{"formula": "Ta₂N", "sg": "P-31m", "case": "+2.4% uniaxial strain along [1-100]", "xc": "HSE06", "average volume per atom [A^3/atom]": 13.3}
{"formula": "Ba₂Mg₄Ni₂ZnCd", "sg": "P4mm", "xc": "PET-OMat-S (machine-learned potential)", "stiffness matrix element C44 [GPa]": 18.28, "ν (Hill average)": 0.325, "polycrystalline longitudinal sound velocity [km s⁻¹]": 3.558, "polycrystalline shear wave velocity [km s⁻¹]": 1.813, "Debye temperature derived from elastic moduli [K]": 207.2}
{"formula": "Ca₂ZrSnO₆", "sg": "Pmm2", "xc": "PBEsol", "enthalpy of formation [eV per atom]": -2.73}
{"formula": "GeCl₃", "sg": "R-3", "case": "at 3 GPa", "xc": "HSE06+D3", "cell length a [Å]": 5.961, "c [Å]": 20.03, "mass density [g cm⁻³]": 2.893, "mean NN distance [Å]": 2.110, "d_min(Ge–first shell) [Å]": 2.110, "longest Ge bond length in the first coordination shell [Å]": 2.110}
{"formula": "Sc8Ge4TeSe3", "sg": "R-3m", "case": "on the lattice of Sc8Si4TeSe3", "xc": "r2SCAN", "mean NN distance [Å]": 2.725, "mean distance d_avg of the 6 nearest atoms from the Ge site [Å]": 2.705}
{"formula": "Sc₂Pt₆B", "sg": "Fm-3m", "xc": "HSE06", "DOS within ~0.2 eV of EF [states/eV per atom]": 0.523}
{"formula": "Ni₃FePt₄", "sg": "P4/mmm", "xc": "r2SCAN", "polycrystalline shear wave velocity [km s⁻¹]": 2.484, "Debye temperature derived from elastic moduli [K]": 349.1}
{"formula": "Y₅C", "sg": "R-3m", "case": "+2.4% uniaxial strain along [1-100]", "xc": "TASK", "theoretical band gap [eV]": 0.00}
{"formula": "TaPt2Ni", "sg": "I-4m2", "xc": "MACE-MPA-0 (machine-learned potential)", "lowest q = 0 optical phonon frequency ν_opt (minus sign if imaginary) [cm^-1]": 105.2}
{"formula": "BeMg₂SSe₂", "sg": "Imm2", "xc": "r2SCAN", "remark": "doubtful", "electron band mass [m₀]": 0.44}
{"formula": "AsS", "sg": "F-43m", "xc": "rev-vdW-DF2", "enthalpy of formation [eV per atom]": 0.41, "experiment": "AsS (realgar (α), P21/c): formation enthalpy = -34.5 kJ/mol (298 K)"}
{"formula": "AgCuIn2Bi4", "sg": "P3m1", "xc": "MS-B86bl", "theoretical band gap [eV]": 0.00}
{"formula": "Eu4La4Sb3As", "sg": "Amm2", "xc": "MACE-MPA-0 (machine-learned potential)", "average volume per atom [A^3/atom]": 32.5}
{"formula": "Ni2AgSn6", "sg": "C2/m", "case": "+1.5% biaxial strain in the (001) plane, other dimensions held", "xc": "r2SCAN", "mean NN distance [Å]": 2.675, "d_min(Ni–first shell) [Å]": 2.616, "longest Ni bond length in the first coordination shell [Å]": 2.860}
{"formula": "Ge₂ZrSnO₆", "sg": "P4/mmm", "xc": "HSE06", "average volume per atom [A^3/atom]": 13.3}
{"formula": "WSnSSe₂Te", "sg": "P3m1", "xc": "HSE06", "theoretical band gap [eV]": 0.00}
{"formula": "Cd₃Zn₃SSe₅", "sg": "P3m1", "xc": "HSE06", "average volume per atom [A^3/atom]": 25.4}
{"formula": "HgCdSTe", "sg": "R3m", "xc": "rev-vdW-DF2", "lowest q = 0 optical phonon frequency ν_opt (minus sign if imaginary) [cm^-1]": 15.28}
{"formula": "PbIn₂SnO₆", "sg": "R-3", "case": "at 3 GPa", "xc": "GLLB-SC", "theoretical band gap [eV]": 3.41}
{"formula": "AuIn", "sg": "P2₁/m", "xc": "PET-MAD-S 1.6 (machine-learned potential)", "enthalpy of formation [eV per atom]": -0.26, "experiment": "AuIn (phase not stated): formation enthalpy = -10.8 kcal/mol (298.15 K)"}
{"formula": "AgCu2Bi4", "sg": "R-3m", "case": "at 3 GPa", "xc": "r²SCAN+SOC", "DOS within ~0.2 eV of EF [states/eV per atom]": 0.426}
{"formula": "LaFeSe3", "sg": "Pnma", "case": "spins alternating (010) planes", "xc": "PBEsol", "theoretical band gap [eV]": 0.00}
{"formula": "DyIrAl₂", "sg": "Cmcm", "case": "on the lattice of DyNiAl2", "xc": "PBEsol", "net spin moment [Bohr magnetons per atom]": 1.23}
{"formula": "Sc2In4Te3S5", "sg": "Pm", "case": "+1.5% shear strain between [100] and [010]", "xc": "r²SCAN+D3(BJ)", "DOS within ~0.4 eV of EF [states/eV per atom]": 0.309, "strain energy [meV per atom]": 0.396, "shear component of the stress tensor [GPa]": 0.306}